AgCuIn2Se3S (space group P1); DFT-PBEsol; bulk modulus B0 61 GPa
Li3Sc3Ag3Al2Ga (space group Imm2); DFT-PBEsol; bulk modulus B0 83 GPa
yttrium orthoniobate (YNbO4) (space group I41/amd); PET-MAD-S 1.6 (machine-learned potential); bulk modulus B0 132 GPa
Ca2RuNi2 (space group Immm); PET-OMat-S (machine-learned potential); bulk modulus B0 76 GPa
MgZnSe2 (space group Pna21); PET-OMat-S+D3(BJ) (machine-learned potential); bulk modulus B0 56 GPa
Ba2AgMg (space group Amm2); DFT-r2SCAN; bulk modulus B0 17 GPa
TaRhRu (space group P63/mmc); DFT-PBEsol; bulk modulus B0 276 GPa
Sc2GeN (space group P63/mmc); DFT-PBEsol; bulk modulus B0 131 GPa
Al5NP4 (space group Imm2); GFN1-xTB (tight binding); bulk modulus B0 72 GPa
cesium metaniobate (CsNbO3) (space group P4mm); DFT-PBEsol; bulk modulus B0 69 GPa
Rb2InBiI6 (space group R3); PET-OMAD-S (machine-learned potential); bulk modulus B0 13 GPa
Mg3Zn4Te7 (space group R3m); DFT-PBEsol; bulk modulus B0 43 GPa